Boltzmann equation in PET-OMat, on a structure that the potential relaxed and DFT didn't run on SmLuS2F2 (R-3m), temperature: 300 finished: off-diagonal fraction κOD/κL at 300 K (phonon Boltzmann transport, MLFF) = 4 %, proportion of heat-carrying phonon scattering due to 4-phonon interactions at 300 K (Peierls-Boltzmann equation, machine-learning force field) = 8 %, Λ at κ_cum/κL = 0.5 (MLP-based phonon BTE, 300 K) = 43.7 nm
Boltzmann equation in PET-MAD, on a structure that the potential relaxed and DFT didn't run on Ge2 O6 Pt1 (P42/mnm), temperature: 300, grain: 20 finished: off-diagonal fraction κOD/κL at 300 K (phonon Boltzmann transport, MLFF) = 2 %, proportion of heat-carrying phonon scattering due to 4-phonon interactions at 300 K (Peierls-Boltzmann equation, machine-learning force field) = 4 %, Λ at κ_cum/κL = 0.5 (MLP-based phonon BTE, 300 K) = 68.4 nm, orientationally averaged lattice thermal conductivity κ_lat with grain-boundary scattering (d = 20 nm, T = 300 K, ML potential, BTE) = 7.96 W/(m·K)
Boltzmann equation in PET-MAD, on a structure that the potential relaxed and DFT didn't run on Pt1 S2 (Pnnm), temperature: 300 finished: off-diagonal fraction κOD/κL at 300 K (phonon Boltzmann transport, MLFF) = 1 %, proportion of heat-carrying phonon scattering due to 4-phonon interactions at 300 K (Peierls-Boltzmann equation, machine-learning force field) = 6 %, Λ at κ_cum/κL = 0.5 (MLP-based phonon BTE, 300 K) = 60.6 nm
Boltzmann equation in PET-MAD, on a structure that the potential relaxed and DFT didn't run on Ba1 Se3 Zr1 (Pnma), temperature: 300 finished: off-diagonal fraction κOD/κL at 300 K (phonon Boltzmann transport, MLFF) = 26 %, proportion of heat-carrying phonon scattering due to 4-phonon interactions at 300 K (Peierls-Boltzmann equation, machine-learning force field) = 9 %, Λ at κ_cum/κL = 0.5 (MLP-based phonon BTE, 300 K) = 3.4 nm
Boltzmann equation in PET-MAD, on a structure that the potential relaxed and DFT didn't run on Ba3SnS (Pnma), temperature: 300 finished: off-diagonal fraction κOD/κL at 300 K (phonon Boltzmann transport, MLFF) = 24 %, proportion of heat-carrying phonon scattering due to 4-phonon interactions at 300 K (Peierls-Boltzmann equation, machine-learning force field) = 13 %, Λ at κ_cum/κL = 0.5 (MLP-based phonon BTE, 300 K) = 4.3 nm
Boltzmann equation in PET-MAD, on a structure that the potential relaxed and DFT didn't run on Li1 N2 Y1 Zn1 (P3m1), temperature: 300 finished: off-diagonal fraction κOD/κL at 300 K (phonon Boltzmann transport, MLFF) = 2 %, proportion of heat-carrying phonon scattering due to 4-phonon interactions at 300 K (Peierls-Boltzmann equation, machine-learning force field) = 7 %, Λ at κ_cum/κL = 0.5 (MLP-based phonon BTE, 300 K) = 42.4 nm
Boltzmann equation in PET-MAD, on a structure that the potential relaxed and DFT didn't run on La2 O2 S1 (P63/mmc), temperature: 300 finished: off-diagonal fraction κOD/κL at 300 K (phonon Boltzmann transport, MLFF) = 1 %, proportion of heat-carrying phonon scattering due to 4-phonon interactions at 300 K (Peierls-Boltzmann equation, machine-learning force field) = 4 %, Λ at κ_cum/κL = 0.5 (MLP-based phonon BTE, 300 K) = 46.4 nm
Boltzmann equation in PET-MAD, on a structure that the potential relaxed and DFT didn't run on Au1 Cu1 Mg1 O4 (Imma), temperature: 300 finished: off-diagonal fraction κOD/κL at 300 K (phonon Boltzmann transport, MLFF) = 2 %, proportion of heat-carrying phonon scattering due to 4-phonon interactions at 300 K (Peierls-Boltzmann equation, machine-learning force field) = 9 %, Λ at κ_cum/κL = 0.5 (MLP-based phonon BTE, 300 K) = 46.8 nm